DFT-r2SCAN gives BaSr2In3 (P4/mmm) a reflectance at 450 nm of 62 %, a reflectance at 550 nm of 60 %, a reflectance at 633 nm of 59 % and a reflectance at 650 nm of 60 %. DFT-r2SCAN gives La2ZrPt4Ga3 (P-4m2) a reflectance at 450 nm of 42 %, a reflectance at 550 nm of 50 %, a reflectance at 633 nm of 48 % and a reflectance at 650 nm of 48 %. DFT-r2SCAN gives CsBeAsO$_{4}$ (Pna2$_{1}$, orthorhombic) a r2SCAN E$_{g}$ w/o SOC of 4.99 eV. DFT-r2SCAN predicts that Ti$_{2}$TaZn$_{3}$ (P4/mmm, tetragonal) has an average Bader volume of Ti of 12.2 Å^3, an average Bader volume of Ta of 16.6 Å^3 and an average Bader volume of Zn of 17.3 Å^3. DFT-r2SCAN predicts that La$_{3}$Rh$_{4}$Si$_{4}$ (Immm, orthorhombic) has a 3p-projected electron count per Si site in the occupied bands of 2.8 and a mean energy of the filled silicon 3p states measured from the Fermi level of -3.21 eV. DFT-r2SCAN gives TiRu$_{4}$Si$_{3}$ (Pmmm, orthorhombic) a bulk resistivity times mean free path along the axis where the product is largest of 71.3 ×10⁻¹⁶ Ω m². r2SCAN+rVV10 gives Fr2H2Se (C2/c) an average Bader volume of Fr of 43.2 Å^3, an average Bader volume of H of 9.6 Å^3 and an average Bader volume of Se of 47.4 Å^3. DFT-r2SCAN predicts that Mg$_{6}$NiAg$_{2}$ (P$\bar{6}$2m, hexagonal) has a Ni-3d N(E$_{F}$) per eV per Ni atom of 0.54 and an Ag-4d N(E$_{F}$) per eV per Ag atom of 0.024. r2SCAN+rVV10 gives C$_{14}$H$_{10}$HgN$_{6}$S$_{2}$ (C2/c, monoclinic) a b-axis electron effective mass of 0.76 m_e, an effective mass m$_{n}$* for electrons 5° away from the c axis of 4.5 m_e and an electron eff. mass (5° off the (100) normal) of 17 m_e. DFT-r2SCAN gives Sc$_{3}$Fe$_{8}$Zn (R3m, rhombohedral) a 3d-projected electron count per Sc site in the occupied bands of 2.0, a mean energy of the filled scandium 3d states measured from the Fermi level of -1.71 eV, a 3d-projected electron count per Fe site in the occupied bands of 6.8, a mean energy of the filled iron 3d states measured from the Fermi level of -2.23 eV, a 3d-projected electron count per Zn site in the occupied bands of 10 and a mean energy of the filled zinc 3d states measured from the Fermi level of -7.13 eV. r2SCAN+SOC predicts that MgMnPt$_{6}$ (P4/mmm, tetragonal) has an anisotropy constant K of -1.92 MJ/m³, a magnetocrystalline anisotropy energy of -1.4 meV per magnetic atom and a spin part of the magnetisation of 0.42 T. DFT-r2SCAN gives TiFeSi (Amm2, orthorhombic) a small-sphere absorption in water over the 400–700 nm range of 13 μm²/μm³ and a small-sphere absorption in water over the 700–1350 nm range of 4.4 μm²/μm³. DFT-r2SCAN predicts that UNi$_{4}$Sn (F$\bar{4}$3m, cubic) has a CIE 1976 lightness of 79, a CIELAB a* of -1, a color parameter b* of -1 and a chroma (C*$_{ab}$) of 2. DFT-r2SCAN gives Sr$_{2}$Ir$_{3}$PdSb$_{4}$ (P$\bar{4}$m2, tetragonal) a DOS(E$_{F}$) of 0.49 per eV per atom. DFT-r2SCAN predicts that Y$_{3}$Sc$_{2}$Cu$_{3}$ (Immm, orthorhombic) has a mean atoms-in-molecules (AIM) charge on Y of 1.42 e and a mean atoms-in-molecules (AIM) charge on Cu of -1.77 e. r2SCAN+rVV10 gives Rb3NaTl2Cl6 (C2/m) a ΔE(VB1–VB2) of 0.00 eV.